SrAuS2 in R-3m, rhombohedral was studied in MACE-MPA-0 (machine-learned potential), where its shear modulus (Hill average) equals 6.28 GPa, its Young's modulus (Hill average) equals 16.87 GPa, its elastic constant C11 equals 19.80 GPa, its elastic constant C12 equals 5.37 GPa, its elastic constant C13 equals 20.57 GPa and its elastic constant C33 equals 85.43 GPa.
Within r2SCAN meta-GGA, MnPtCoSn in F-43m, cubic (remark: doubtful: the cell is unstable against strain in DFT) is found to have a shear modulus (Hill average) of 59.54 GPa, a Young's modulus (Hill average) of 159.3 GPa, an elastic constant C11 of 205.1 GPa, an elastic constant C12 of 142.5 GPa, an elastic constant C44 of 91.39 GPa and a Poisson's ratio (Hill average) of 0.338.
Within PET-OMat-S+D3(BJ) (machine-learned potential), Mg6S5Te in C2, monoclinic is found to have a shear modulus (Hill average) of 16.54 GPa, a Young's modulus (Hill average) of 45.09 GPa, a Poisson's ratio (Hill average) of 0.363, a longitudinal speed of sound in a polycrystal of 5.510 km/s, a transverse speed of sound in a polycrystal of 2.558 km/s and an elastic Debye temperature of 298.4 K.
Ti7NbS8 in P-6m2, hexagonal was studied in PET-MAD-S 1.6 (machine-learned potential), where its shear modulus (Hill average) equals 80.58 GPa, its Young's modulus (Hill average) equals 198.6 GPa, its elastic constant C11 equals 198.1 GPa, its elastic constant C12 equals 68.46 GPa, its elastic constant C13 equals 84.47 GPa and its elastic constant C33 equals 251.8 GPa.
Within PET-OMat-S+D3(BJ) (machine-learned potential), InAlTeSe2 in Cm, monoclinic is found to have a shear modulus (Hill average) of 13.63 GPa, a Young's modulus (Hill average) of 35.53 GPa and a Poisson's ratio (Hill average) of 0.304.
Li2MgF4 in Cmmm, orthorhombic was studied in PET-MAD-S 1.6+D3(BJ) (machine-learned potential), where its shear modulus (Hill average) equals 34.02 GPa, its Young's modulus (Hill average) equals 84.61 GPa, its Poisson's ratio (Hill average) equals 0.243, its longitudinal speed of sound in a polycrystal equals 6.035 km/s, its transverse speed of sound in a polycrystal equals 3.514 km/s and its elastic Debye temperature equals 541.8 K.
MgTiCl6 in P-3, trigonal was studied in PET-OMAD-S (machine-learned potential), where its shear modulus (Hill average) equals 5.20 GPa, its Young's modulus (Hill average) equals 12.91 GPa, its highest zone-centre vibration of the computed cell equals 430.5 cm⁻¹, its energy relative to the R-3 order equals -30.52 meV/atom and its Poisson's ratio (Hill average) equals 0.241.
Within PET-MAD-S 1.6 (machine-learned potential), Ta4Mo3 in P6/mmm, hexagonal is found to have a shear modulus (Hill average) of 97.46 GPa, a Young's modulus (Hill average) of 253.7 GPa, an elastic constant C11 of 356.6 GPa, an elastic constant C12 of 158.2 GPa, an elastic constant C13 of 133.3 GPa and an elastic constant C33 of 356.2 GPa.